First-principles data

compound	system	theory	remark	result
amorphous SiO2 surface with OH at an areal density of 4.1 nm⁻²	Si atom (in ClHSi; bonded to H and Cl, and to 2 O of the surface) of the adsorbed product of the step O-H* + O-SiHCl2* → (O)2SiHCl* + HCl (earlier: SiHCl3 binds at O-H and loses Cl as HCl), surface coverage 0.69 nm⁻²	r2SCAN on r2SCAN+rVV10 geometries	one small patch, and a learned potential made the glass; the surface is metastable, as it has a lower form; the product may have lower forms	Bader charge of Si (ground state) 3.03 e; Bader charge of Si (with the core hole, counting its charge) 2.79 e; adsorbate's gain of Bader electrons with the core hole (which overstates the charge transfer) 0.41
bare Si(100), with buckled dimers (p(2×2))	surface Si atom (bonded to 3 Si, and to C of the adsorbate; 0.4 Å below the adsorbate-free surface's top heavy atom; one of 2 alike) beside intact adsorbed MgCp2, coverage 0.85 per nm²	r2SCAN on r2SCAN+rVV10 geometries	partly dissociated, with a bond stretched by over 18%	Bader charge of Si (ground state) 0.20 e; Bader charge of Si (with the core hole, counting its charge) -0.83 e
amorphous Si3N4 with NH2 and NH surface densities of 4.3 and 4.3 nm⁻², respectively	surface Si atom (bonded to 4 N; 3.6 Å below the adsorbate-free surface's top heavy atom) beside reacted CF3COOH (split into C2F3O2 (on Si) and H (on N)), surface coverage 0.86 nm⁻²	r2SCAN on r2SCAN+rVV10 geometries	one small patch, and a learned potential made the glass; the surface is metastable, as it has a lower form; other products may be lower	Bader charge of Si (ground state) 3.06 e; Bader charge of Si (with the core hole, counting its charge) 2.97 e